First-principles data

Formula, Symmetry, Case, Theory, Remark, Highest zone-center phonon frequency [cm⁻¹]
AlAuGeSe₄, I4̄, -, LDA, without LO-TO splitting, 359
Rh₂V, I4/mmm, -, MACE-MPA-0 (machine-learned potential), without LO-TO splitting, 245
AuCd₂GaS₄, I4̄2m, -, PET-MAD-S 1.6+D3(BJ) (machine-learned potential), without LO-TO splitting, 343
Ca2Au2Ga3Al, Cm, -, SevenNet-0 (machine-learned potential), without LO-TO splitting, 249
CsSrH3, Pm-3m, -1% uniaxial strain along [001], PBEsol, without LO-TO splitting, 1107
Au₂Cu₂La, I4/mmm, -, MACE-MPA-0 (machine-learned potential), without LO-TO splitting, 150
IrMg₂Pt₉, P4/mmm, -, PET-OMat-S (machine-learned potential), without LO-TO splitting, 281
IrAsTe, Pmn21, -, PBEsol, without LO-TO splitting, 272
Ag₂InLa₄Zn, R3̄m, -, PET-MAD-S 1.6 (machine-learned potential), without LO-TO splitting, 125
AlN₃Sc₂, Cmc2₁, -, PBEsol, without LO-TO splitting, 711
HfRu4Ge3, Pmmm, -, PET-MAD-S 1.6 (machine-learned potential), without LO-TO splitting, 241
KO₈S₂V, C2/m, -, PET-OMat-S (machine-learned potential), without LO-TO splitting, 1213